PBE+D4 predicts that K4LiInF8 (C2/m) has a mean atomic volume of 17.1 Å^3/atom. DFT-PBEsol predicts that CaMg14Ta (P-6m2) has a mean atomic volume of 22.6 Å^3/atom. DFT (LDA) gives ScCu2 (I4/mmm) a mean atomic volume of 13.8 Å^3/atom. PET-OMAD-S (machine-learned potential) predicts that ordered In0.5Ga1.5BP3 (P3m1) has a mean atomic volume of 17.8 Å^3/atom.